DFT results

r2SCAN run on ZrC (space group Fm-3m), interstitial Fe finished: Fe Bader charge = 0.46 e, local magnetic moment on Fe = 2.08 μ_B, defect relaxation volume = 16.9 Å3, nearest Fe–C separation = 1.97 Å, nearest Fe–Zr separation = 2.36 Å